First-principles data

[transition-state theory on RPBE] adsorbed W monomer on Ti(0001) stretched biaxially by 1.5% (remark: not checked against measurements; functionals disagree on its spin; the prefactor is assumed, and may be tenfold off; only a scale, as the barrier is under 3 kT): per-path rate constant for hopping in the lowest-barrier direction at 400 °C = 9.5e+11 s⁻¹
[optB88-vdW//rev-vdW-DF2] Al(CH3)2Cl* ⟶ Al(CH3)Cl* + CH3* on Al/Ni-terminated NiAl(110) with a CO areal density of 8.5 per nm², periodic surface cell of 0.94 square nanometres (remark: the same calculation in rev-vdW-DF2 missed its lab check on clean surfaces' barriers; the barrier may be too high, as the path starts above the reactants' lowest state): reaction barrier measured from the adsorbed reactant = 0.72 eV
[r2SCAN-D4//rev-vdW-DF2] solid C6H18AsCl2NSi2 (SMILES C[Si](C)(C)N([As](Cl)Cl)[Si](C)(C)C), molecular solid, P-1, 2 f.u. per primitive cell (remark: the same calculation in rev-vdW-DF2 missed its lab check on differences between like compounds): sublimation energy excluding zero-point and thermal contributions = 84.8 kJ mol⁻¹, Δ_subH at 298 K = 81.2 kJ mol⁻¹, dispersion component (D4) of the static energy of sublimation = 55.9 kJ mol⁻¹
[HSE06-D3(BJ)//r2SCAN+rVV10 with a CCSD(T) cluster correction] 4H-SiC(000-1) surface with each topmost C atom terminated by one H atom, etch step (*Si)3CH + HCl(g) → (*Si)3CCl + H2(g) (HCl replacing H), lateral cell size: 0.98 nm² (remark: not checked against measurements; on the hexagonally stacked one of this polytype's two terraces): ΔE_ads prior to reaction (< 0 when bound) = -0.20 eV, overall reaction energy (isolated reactants to isolated products) = 0.67 eV, reaction energy from separated reactants to adsorbed products = 0.61 eV, desorption energy E_des of the volatile product = 0.07 eV